Pb8S4Se3Te (P-1, triclinic), neutral Pb vacancy (site 2 of 4), pure-element reservoirs, 32-atom supercell by BEEF-vdW (remark: doubtful: it includes the strain energy of another functional's geometry) => energy of formation 2.13 eV
Ga6NP5 (P3m1, trigonal), neutral P vacancy (site 3 of 5), pure-element reservoirs, 48-atom supercell by PET-OMat-S (machine-learned potential) => energy of formation 2.67 eV
Pt9InSn2 (P4/mmm, tetragonal), neutral Pt vacancy (site 3 of 4), pure-element reservoirs, 24-atom supercell by AM05 (remark: doubtful: it includes the strain energy of another functional's geometry) => energy of formation 1.39 eV
Y2AuZn (P4/mmm), neutral Au vacancy, 32-atom cell, from the pure elements by MS-PBEl (remark: doubtful: it includes the strain energy of another functional's geometry) => energy of formation 2.34 eV